Simulation summary

## KNaSn₂O₃ (P1, no. 1)
DFT-PBEsol results
average volume per atom: 19.9 Å^3/atom

## KLaSe₂ (Fd-3m, no. 227), temperature: 300
Boltzmann equation in PET-MAD, on a structure that the potential relaxed and DFT didn't results
average lattice thermal conductivity at 300 K from the Boltzmann transport equation with a machine-learned potential: 2.16 W/m·K
κ_L along the highest-κ_L direction (BTE, MLIP, 300 K): 2.16 W/m·K
lowest principal lattice thermal conductivity (LTC) at 300 K from a phonon BTE calculation with a machine learning potential (MLP): 2.16 W/m·K
ratio of maximum to minimum directional lattice thermal conductivity at 300 K from the Boltzmann transport equation with a machine learning interatomic potential: 1.00
κ_L,avg (300 K, isotopically pure, BTE, MLIP): 2.19 W/m·K
mode-averaged relative phonon linewidth ⟨Γ/ω⟩ (MLFF + BTE, 300 K): 1.3 %

## AgC₄N₃ (silver(I) tricyanomethanide) (Ima2, no. 46)
r2SCAN+D4 results
enthalpy of formation: 0.50 eV atom⁻¹

## Ti₂InC (P6₃/mmc, no. 194)
isotropic Eliashberg theory in r2SCAN results
isotropic Eliashberg T_c (r2SCAN): 0.0 K
lab value: superconducting temperature 3.1 K

## Tl₂PtAs₂S₆ (P-3, no. 147)
DFT-r2SCAN results
electron effective mass for density of states calculations: 2.98 m_0
lightest principal electron mass: 0.66 m_0
maximum directional electron effective mass: 1.00 m_0
CB to CB+1 separation ΔE at the CBM k-point: 0.95 eV
DOS effective mass m_d* for holes: 2.28 m_0
minimum eigenvalue of the hole effective-mass tensor: 1.79 m_0

## NaAuS₂ (C2/m, no. 12)
r2SCAN, of the electrons alone, at long wavelengths results
birefringence: 1.531
refractive index: 2.651

## AgHg₂AsI₂ (I-42d, no. 122)
r2SCAN+rVV10, averaged at 300 K results
avg. m_h*: 0.88 m_0

## MoSi₂P₂Te₂ (P-6m2, no. 187)
r2SCAN+rVV10 results
theoretical density: 4.90 g/cm³
energy relative to competing phases: 72 meV per atom
E_coh per atom: 4.19 eV atom⁻¹